Si(100)-(2×1), with one H on each dimer atom, etch step (*O)(*Si)(*SiH)SiH + HCl(g) → (*O)(*Si)SiHCl + *SiH2 (HCl breaking the Si-Si dimer bond; O inserted in one of its back bonds), 1.18 nm² cell | RPBE//r2SCAN+rVV10 (remark: r2SCAN+rVV10 missed its lab check on barriers) | ΔE‡ relative to the adsorbed state: 1.59 eV | ΔETS (relative to the separated reactants): 1.61 eV | backward reaction barrier: 2.34 eV